## rhombohedral Ge7SeTe6 (space group R3, No. 146), neutral point defect V_Ge (site 3 of 3), 28-atom simulation cell, with respect to the elemental phases
DFT-PBEsol results
E_f: 0.30 eV

## monoclinic sodium chromium oxide (space group C2/m, No. 12), neutral point defect O_i, 32-atom simulation cell, with respect to the elemental phases
DFT-PBEsol results
E_f: 1.97 eV

## spinel MnSc2Se4, neutral point defect V_Sc, 28-atom simulation cell, with respect to the elemental phases
MACE-MPA-0 (machine-learned potential) results
E_f: 5.65 eV

## tetragonal Zn3MgO4 (space group I-42m, No. 121), neutral point defect V_O, 32-atom simulation cell, with respect to the elemental phases
DFT-PBE results
E_f: 4.16 eV

## Mg2TiSiO6 (space group Cm), neutral Mg vacancy (6-fold site), 30-atom cell, from the pure elements
DFT-PBEsol results
remark: doubtful: it includes the strain energy of another functional's geometry
E_f: 8.10 eV

## NiAs-type SnCu (space group P63/mmc), neutral H interstitial, 32-atom cell, Cu-rich
MACE-MPA-0 (machine-learned potential) results
E_f: 0.58 eV

## 2H-aluminium nitride, neutral point defect N_i, 36-atom supercell, N-rich conditions
PET-OMat-S+D3(BJ) (machine-learned potential) results
E_f: 4.59 eV

## trigonal TaWS3Se (space group P3m1, No. 156), neutral point defect S_W, 24-atom simulation cell, with respect to the elemental phases
r2SCAN+D3(BJ) results
E_f: 5.77 eV

## tetragonal Hf2MgCaP4 (space group P4/mmm, No. 123), neutral point defect Mg_Hf, 64-atom simulation cell, with respect to the elemental phases
PET-OMAD-S (machine-learned potential) results
E_f: 2.23 eV

## defect chalcopyrite In2HgTe4, neutral point defect Ne_i, 35-atom simulation cell, with respect to the elemental phases
PET-OMat-S+D3(BJ) (machine-learned potential) results
E_f: 1.00 eV

## Hg2SSe (space group P3m1), neutral Hg-on-Se antisite, under -3% of biaxial strain in the (0001) plane, 36-atom cell, from the pure elements
DFT-PBE results
remark: doubtful
E_f: 1.51 eV

## monoclinic AlGa5P2As4 (space group Pm, No. 6), neutral point defect P_As (site 3 of 4), 24-atom simulation cell, with respect to the elemental phases
r2SCAN+D3(BJ) results
remark: doubtful: it includes the strain energy of another functional's geometry
E_f: -0.14 eV

## trigonal Al2GaSb3 (space group P3m1, No. 156), neutral point defect V_Sb (next to 1 Al and 3 Ga), 24-atom simulation cell, with respect to the elemental phases
DFT (LDA) results
remark: doubtful: it includes the strain energy of another functional's geometry
E_f: 3.24 eV

## orthorhombic HInO2 (space group Pmn21, No. 31), neutral point defect F_i, 32-atom simulation cell, with respect to the elemental phases
DFT-PBEsol results
E_f: 1.13 eV

## monoclinic Al2Sc5N7 (space group C2/m, No. 12), neutral point defect V_N (site 2 of 4), 42-atom simulation cell, with respect to the elemental phases
MACE-MPA-0 (machine-learned potential) results
E_f: 2.89 eV

## orthorhombic Ga2MgGeN4 (space group Pmm2, No. 25), neutral point defect Mg_Ge, 32-atom simulation cell, with respect to the elemental phases
DFT-PBEsol results
E_f: 1.77 eV

## Ag2InGaSe4 (space group I-4), neutral Se vacancy, 32-atom cell, from the pure elements
PBE+D3 results
remark: doubtful: it includes the strain energy of another functional's geometry
E_f: 2.13 eV

## monoclinic SiGe (space group Cm, No. 8), neutral point defect Si_Ge (site 1 of 6), 36-atom supercell, Si-rich conditions
DFT-PBEsol results
E_f: 0.23 eV

## Pd2Si (space group P31m), neutral Pd-on-Si antisite (site 2 of 2), 27-atom cell, Pd-rich
r2SCAN+rVV10 results
remark: doubtful: it includes the strain energy of another functional's geometry
E_f: 2.18 eV

## monoclinic VMo2WS8 (space group Cm, No. 8), neutral point defect Vac_Mo (site 1 of 2), 24-atom simulation cell, with respect to the elemental phases
PBE+D3(BJ) results
E_f: 5.73 eV

## tetragonal Zn2CdS2Se (space group I-4m2, No. 119), neutral point defect V_Cd, 30-atom simulation cell, with respect to the elemental phases
PET-MAD-S 1.6 (machine-learned potential) results
E_f: 3.93 eV

## hexagonal ferrous telluride, neutral point defect V_Fe, 32-atom supercell, Te-rich conditions
MACE-MPA-0 (machine-learned potential) results
E_f: -0.36 eV

## rhombohedral Al2GaIn2N5 (space group R3m, No. 160), neutral point defect Al_In (site 1 of 2), 30-atom simulation cell, with respect to the elemental phases
AM05 results
E_f: -3.26 eV

## bromellite (beryllium monoxide), neutral point defect V_O, 36-atom supercell, Be-rich conditions
DFT (LDA) results
remark: doubtful: it includes the strain energy of another functional's geometry
E_f: 1.92 eV